Computed values

Q: What does r²SCAN give for vacancy-mediated zirconium diffusion in RhSi [Pnma] (replacing rhodium, paired with a rhodium vacancy, b the shortest and c the longest axis) (remark: this method missed its lab check; may not be converged with the cell's size; an upper bound)?
A: The Q at fixed vacancy concentration is 2.28 eV.

Task: estimate the r²SCAN result for vacancy-mediated osmium diffusion in TiSi [Pnma] (on the Ti site, paired with a V_Ti, axes b < c < a) (remark: this method missed its lab check).
Answer: Q at fixed vacancy concentration 2.75 eV

Q: What does r²SCAN give for vacancy-mediated palladium diffusion in ZrN [Fm-3m] (replacing nitrogen, with a nitrogen-site vacancy as its partner) (remark: this method missed its lab check)?
A: The Q at fixed vacancy concentration is 3.35 eV.

Q: What does r²SCAN give for Ir migration by the vacancy mechanism in Ni3Si [Pm-3m] (on Ni's site, paired with a vacancy of Ni) (remark: this method missed its lab check)?
A: The Q at fixed vacancy concentration is 1.27 eV.

Q: What does RPBE on r²SCAN geometries give for vacancy-mediated bismuth diffusion in TiC [Fm-3m] (replacing carbon, with a carbon-site vacancy as its partner) (remark: the same calculation in r2SCAN missed its lab check)?
A: The Q at fixed vacancy concentration is 2.72 eV.

Q: What does PBEsol on r²SCAN geometries give for vacancy-mediated tantalum diffusion in HfC [Fm-3m] (replacing hafnium, with a hafnium-site vacancy as its partner) (remark: the same calculation in r2SCAN missed its lab check)?
A: The Q at fixed vacancy concentration is 6.26 eV.

Task: estimate the r²SCAN result for Ir migration by the vacancy mechanism in NbN [P-6m2] (on Nb's site, paired with a vacancy of Nb) (remark: this method missed its lab check).
Answer: Q at fixed vacancy concentration 1.86 eV

Task: estimate the r²SCAN result for vacancy-mediated zinc diffusion in Ru2Al3 [I4/mmm] (replacing aluminum, with an aluminum-site vacancy as its partner) (remark: this method missed its lab check; an upper bound).
Answer: Q at fixed vacancy concentration 0.91 eV

Task: estimate the RPBE on r²SCAN geometries result for V migration by the vacancy mechanism in WSi2 [I4/mmm] (on W's site, paired with a vacancy of W) (remark: the same calculation in r2SCAN missed its lab check; may not be converged with the cell's size; an upper bound).
Answer: Q at fixed vacancy concentration 6.46 eV

Q: What does RPBE on r²SCAN geometries give for vacancy-mediated silver diffusion in HfB2 [P6/mmm] (replacing hafnium, with a hafnium-site vacancy as its partner) (remark: the same calculation in r2SCAN missed its lab check; may not be converged with the cell's size)?
A: The Q at fixed vacancy concentration is 4.91 eV.

Task: estimate the optB86b-vdW on r²SCAN geometries result for Zr migration by the vacancy mechanism in TaN [P-62m] (on Ta's site, paired with a vacancy of Ta) (remark: the same calculation in r2SCAN missed its lab check; may not be converged with the cell's size).
Answer: Q at fixed vacancy concentration 3.74 eV

Q: What does RPBE on r²SCAN geometries give for Au migration by the vacancy mechanism in Mo2C [Pbcn] (on Mo's site, paired with a vacancy of Mo, axes a < c < b) (remark: the same calculation in r2SCAN missed its lab check)?
A: The Q at fixed vacancy concentration is 2.33 eV.

Task: estimate the PBEsol on r²SCAN geometries result for Ir migration by the vacancy mechanism in TiAl3 [I4/mmm] (starting from Ir on Al's site and a vacancy of Al, whose lowest pair has Ir moved to Ti's site) (remark: the same calculation in r2SCAN missed its lab check).
Answer: Q at fixed vacancy concentration 0.99 eV

Task: estimate the optB86b-vdW on r²SCAN geometries result for vacancy-mediated bismuth diffusion in IrSi [Pnma] (replacing silicon, paired with a silicon vacancy, b the shortest and c the longest axis) (remark: the same calculation in r2SCAN missed its lab check; an upper bound).
Answer: Q at fixed vacancy concentration 0.89 eV

Q: What does optB86b-vdW on r²SCAN geometries give for vacancy-mediated sodium diffusion in Ti2CN [I41/amd] (alloy with ordered site occupancy, diffusing atom at a Ti lattice site, forming a pair with a missing Ti atom) (remark: the same calculation in r2SCAN missed its lab check)?
A: The Q at fixed vacancy concentration is 4.25 eV.

Task: estimate the r²SCAN result for Ag migration by the vacancy mechanism in NiSi2 [Fm-3m] (on Si's site, paired with a vacancy of Si) (remark: this method missed its lab check; an upper bound).
Answer: Q at fixed vacancy concentration 1.52 eV

Task: estimate the RPBE on r²SCAN geometries result for vacancy-mediated manganese diffusion in PtAl2 [Fm-3m] (replacing aluminum, with an aluminum-site vacancy as its partner) (remark: the same calculation in r2SCAN missed its lab check).
Answer: Q at fixed vacancy concentration 0.88 eV

Task: estimate the RPBE on r²SCAN geometries result for Cr migration by the vacancy mechanism in TaB2 [P6/mmm] (on Ta's site, paired with a vacancy of Ta) (remark: the same calculation in r2SCAN missed its lab check).
Answer: Q at fixed vacancy concentration 5.06 eV

Task: estimate the PBEsol on r²SCAN geometries result for Si migration by the vacancy mechanism in IrAl [Pm-3m] (on Ir's site, paired with a vacancy of Ir) (remark: the same calculation in r2SCAN missed its lab check; an upper bound).
Answer: Q at fixed vacancy concentration 3.71 eV

Task: estimate the optB86b-vdW on r²SCAN geometries result for vacancy-mediated sodium diffusion in Ni2Si [Pnma] (replacing nickel, paired with a nickel vacancy, b the shortest and c the longest axis) (remark: the same calculation in r2SCAN missed its lab check).
Answer: Q at fixed vacancy concentration 1.14 eV

Task: estimate the RPBE on r²SCAN geometries result for vacancy-mediated iron diffusion in TiTaN2 [I41/amd] (alloy with ordered site occupancy, diffusing atom at a N lattice site, forming a pair with a missing N atom) (remark: the same calculation in r2SCAN missed its lab check).
Answer: Q at fixed vacancy concentration 1.73 eV

Task: estimate the optB86b-vdW on r²SCAN geometries result for vacancy-mediated zinc diffusion in Mo3Si [Pm-3n] (replacing molybdenum, with a molybdenum-site vacancy as its partner) (remark: the same calculation in r2SCAN missed its lab check; an upper bound).
Answer: Q at fixed vacancy concentration 1.71 eV

Q: What does PBEsol on r²SCAN geometries give for vacancy-mediated tungsten diffusion in AuAl2 [Fm-3m] (replacing aluminum, with an aluminum-site vacancy as its partner) (remark: the same calculation in r2SCAN missed its lab check)?
A: The Q at fixed vacancy concentration is 1.32 eV.

Q: What does r²SCAN give for vacancy-mediated silicon diffusion in RhAl [Pm-3m] (replacing aluminum, with an aluminum-site vacancy as its partner) (remark: this method missed its lab check)?
A: The Q at fixed vacancy concentration is 1.99 eV.